First-principles data

Task: estimate the r2SCAN meta-GGA result for an ultrathin sheet of Cl1 O2 U1.
Answer: magnetic moment per atom 0.2 Bohr magnetons per atom

Task: estimate the DFT (PBEsol) result for the (100) surface of Au2 Ba1 Ca2 (space group I4/mmm, No. 139) (9.6 Å thick film) (remark: doubtful).
Answer: DOS within ~0.2 eV of E_F 0.712 states/eV per atom

Q: What does HSE06 hybrid DFT give for As2 Cu3 K1 Rb2 (space group R-3m, No. 166)?
A: The mean atomic volume is 27 Å^3/atom.

Task: estimate the r2SCAN meta-GGA result for CsCuAs (space group C2/m).
Answer: minimum interatomic distance 2.317 Å